monoclinic HfZrVS6 (Cm, No. 8), sheet, 1 layer; r2SCAN+D3(BJ); ionization potential (IP) 6.42 eV